{"formula": "tetragonal (P4mm) PbTiO3(001) sandwiched between short-circuited Ir(001) electrodes", "case": "16 cation planes thick, ending in TiO2 below and PbO above, fcc Ir strained to fit the film, abrupt single-domain model, polarized toward the top interface, planes counted from the interface that the polarization points away from", "xc": "r2SCAN+rVV10", "remark": "not checked against measurements", "layer-resolved density of states at E_F for cation layer 1 [per eV per cation]": 0.095, "layer-resolved density of states at E_F for cation layer 2 [per eV per cation]": 0.0031, "layer-resolved density of states at E_F for cation layer 3 [per eV per cation]": 0.0013, "layer-resolved density of states at E_F for cation layer 4 [per eV per cation]": 0.00012, "layer-resolved density of states at E_F for cation layer 5 [per eV per cation]": 3.8e-05, "layer-resolved density of states at E_F for cation layer 6 [per eV per cation]": 6.3e-06}